Calculated properties

## SSnTe in I2$_{1}$2$_{1}$2$_{1}$, ε_[100] = -2%, uniaxial
PBEsol results
wavenumber of the lowest-lying optical phonon at the Brillouin zone centre (negative if imaginary): -29.17 cm-1

## C$_{2}$Si$_{2}$TaTi$_{3}$ in Pmm2
PBEsol results
wavenumber of the lowest-lying optical phonon at the Brillouin zone centre (negative if imaginary): 64.21 cm-1

## Ru$_{2}$TaZr in Fm$\bar{3}$m
HSE06 results
wavenumber of the lowest-lying optical phonon at the Brillouin zone centre (negative if imaginary): 149.6 cm-1

## PbSSeSn in Pmm2, +3% equibiaxial strain in (100)
LDA results
wavenumber of the lowest-lying optical phonon at the Brillouin zone centre (negative if imaginary): -99.55 cm-1

## CdHg3ZnS5 in R3m, at 2 GPa
Stillinger-Weber (force field) results
wavenumber of the lowest-lying optical phonon at the Brillouin zone centre (negative if imaginary): 36.02 cm-1

## OSe$_{4}$Zn$_{5}$ in I$\bar{4}$m2
r²SCAN results
wavenumber of the lowest-lying optical phonon at the Brillouin zone centre (negative if imaginary): 50.73 cm-1

## Ga$_{2}$I$_{4}$Se in I4/mmm
optB88-vdW results
wavenumber of the lowest-lying optical phonon at the Brillouin zone centre (negative if imaginary): -45.81 cm-1

## In$_{5}$P$_{2}$Sb$_{3}$ in R3m
PBEsol results
wavenumber of the lowest-lying optical phonon at the Brillouin zone centre (negative if imaginary): 26.01 cm-1
κ$_{lat}$ ⊥ c at 300 K: 8.683 W/mK

## B$_{3}$KS$_{5}$ in P1, ε_[010] = +2.4%, uniaxial
MACE-MPA-0 (machine-learned potential) results
wavenumber of the lowest-lying optical phonon at the Brillouin zone centre (negative if imaginary): 64.21 cm-1

## Na2Se in P-3m1
PBEsol results
wavenumber of the lowest-lying optical phonon at the Brillouin zone centre (negative if imaginary): 90.51 cm-1

## Br$_{2}$ClIn$_{2}$Na in I4/mmm
PBEsol results
remark: doubtful: two programs disagree under PBEsol
wavenumber of the lowest-lying optical phonon at the Brillouin zone centre (negative if imaginary): -49.66 cm-1

## HfMoNiSi$_{2}$ in I$\bar{4}$m2
PET-OMat-S (machine-learned potential) results
wavenumber of the lowest-lying optical phonon at the Brillouin zone centre (negative if imaginary): 54.64 cm-1

## CrNi$_{8}$V in P4/m, -1.2% equibiaxial strain in (001)
PBEsol results
wavenumber of the lowest-lying optical phonon at the Brillouin zone centre (negative if imaginary): 173.9 cm-1

## AlBa$_{2}$Mg$_{3}$ in R$\bar{3}$m
HSEsol results
wavenumber of the lowest-lying optical phonon at the Brillouin zone centre (negative if imaginary): 81.82 cm-1

## Ag$_{2}$ClHO in P4mm
optB88-vdW results
wavenumber of the lowest-lying optical phonon at the Brillouin zone centre (negative if imaginary): 35.90 cm-1

## CaRhGeSi2 in I4mm
PET-OMat-S (machine-learned potential) results
wavenumber of the lowest-lying optical phonon at the Brillouin zone centre (negative if imaginary): 112.2 cm-1